Calculated properties

According to DFT-r2SCAN, Y2Co3Al9 in Cmcm, no. 63 has an Y RMS displacement per axis at 298 K of 0.069 Å, a Co RMS displacement per axis at 298 K of 0.065 Å and an Al RMS displacement per axis at 298 K of 0.075 Å. At the DFT-r2SCAN level, HoPS in Pnma, no. 62 shows a Ho RMS displacement per axis at 298 K of 0.072 Å, a P RMS displacement per axis at 298 K of 0.081 Å and a S RMS displacement per axis at 298 K of 0.073 Å.